Q: What does MACE-MPA-0 (machine-learned potential) give for ordered ScZr0.5Ti0.5Co2 (P4/mmm) (+2.4% isotropic strain within the (100) plane)?
A: The energy relative to the unstrained cell is 9.710 meV/atom and the mean in-plane stress, positive in tension is 4.178 GPa.

Task: estimate the AM05 result for Cs2Te3 (Cmc2_1) (under uniaxial strain of -2% in the [100] direction).
Answer: hole mass (harmonic mean over directions) 1.102 m_e

Task: estimate the SevenNet-l3i5 (machine-learned potential) result for Be2Si2NAs3 (C2).
Answer: shear modulus (Hill average) 36.24 GPa, Young's modulus (Hill average) 95.94 GPa, Poisson's ratio (Hill average) 0.324, longitudinal speed of sound in a polycrystal 5.826 km/s, transverse speed of sound in a polycrystal 2.975 km/s and elastic Debye temperature 395.0 K

Q: What does rev-vdW-DF2 give for Pd2Ni3In3 (P-62m)?
A: The calculated band gap is 0.00 eV.